{"formula": "Cl on N's site in a stack of monoclinic ZrO2(010) between TiN(001) electrodes with 5.5 more O per nm²", "case": "in the electrode's outer plane at interface 1, at a site bonded to 5 Ti, 9.2×10¹³ per cm²", "xc": "PBEsol", "remark": "one site in one model", "Bader charge of the Cl atom [e]": -0.72}
{"formula": "a-Ga-Zn-O (cation ratio Ga:Zn = 1:2)", "case": "Zn atom (bonded to 4 O; 3.47 Å from the defect) at an O vacancy holding one H (charge -1; as H on metal; the missing O was bonded to 2 Ga and 1 Zn; nearest metals Zn at 1.6 Å, Ga at 1.8 Å, Zn at 3.0 Å, Ga at 3.2 Å and Zn at 3.3 Å)", "xc": "HSE06 on r²SCAN geometries", "remark": "such values missed their lab check; a learned potential made the glass; metals trap two of the electrons, and in HSE06 such forms are almost never as stable as charge +1", "quadrupole coupling C_Q of ⁶⁷Zn [MHz]": 14.3}
{"formula": "rutile GeO₂", "sg": "No. 136", "case": "As on the Ge site, +1 charge state, excluding phonon scattering by free carriers, isotropic average", "xc": "r²SCAN + T-matrix and Boltzmann transport", "remark": "this method missed its lab check on dopants that give free carriers; the defect's scattering is probably a little low; the change in the bonds probably reaches beyond the atoms calculated", "threshold defect concentration (lowering the lattice thermal conductivity at 300 K by 10%) [cm⁻³]": 3.1e+20}
{"formula": "the reaction CH3CH(CH3)N* → CH3C(CH3)N* + H* on Si-terminated NiSi2(111)", "xc": "rev-vdW-DF2", "remark": "this method missed its lab check", "activation barrier from the adsorbed reactant [eV]": 0.57}